Calculated properties

BaSr3S4 (P4/mmm, #123)
functional: DFT-LDA
reciprocal of the direction-averaged inverse hole effective mass: 0.505 m_0